Simulation summary

We ran DFT-r2SCAN on orthorhombic PbSn3Si2 in Imm2 and found that its atomic volume is 30.7 Å³/atom.

We ran DFT-r2SCAN on monoclinic Ti3HfO8 in P2/m and found that its atomic volume is 10.9 Å³/atom.

When rhombohedral GaSF in R3m (pressurized to 6 GPa) is calculated with HSE06+BSE, the index of refraction at 589 nm (excitons included) is 2.233.

When Ti3TaAl2N2 in P3m1 is calculated with WC (remark: doubtful: it includes the strain energy of another functional's geometry), the ΔEf is -1.28 eV atom⁻¹.

We ran WC on rhombohedral CuIr in R-3m and found that its calculated energy gap is 0.00 eV.

When tetragonal Al3Co2Cu in P4/mmm is calculated with PET-OMat-S (machine-learned potential), the incompressibility is 149 GPa.

We ran DFT-HSE06 on orthorhombic B4PAsSb2 in Pmm2 (pressurized to 12 GPa) and found that its calculated energy gap is 0.77 eV.

When orthorhombic Al4YMg in Immm is calculated with DFT-HSE06, the calculated energy gap is 0.00 eV.

When CoNiAg in I4mm is calculated with DFT-r2SCAN, the N(E) within ~0.2 eV of EF is 0.724 states/eV per atom, the avg. Fermi velocity vF is 3.232 10⁵ m/s, the spin polarization around the Fermi energy is -61.90 % and the maximum site-projected spin moment is 2.041 μ_B.

When trigonal NiPb2F6 in P-3 is calculated with rVV10+SOC, the harmonic average of the effective mass of holes over crystal directions is 4.738 m_e, the maximum site-projected spin moment is 1.670 μ_B and the largest magnitude of the atomic orbital moment μL is 0.147 μ_B.

We ran r2SCAN+D3(BJ) on RbAuH2 in R-3m and found that its calculated energy gap is 3.31 eV.

When rhombohedral Sn7Se5Te2 in R-3m (sheared by +2.25% between the [11-20] and [0001] axes) is calculated with DFT-HSE06, the calculated energy gap is 0.00 eV.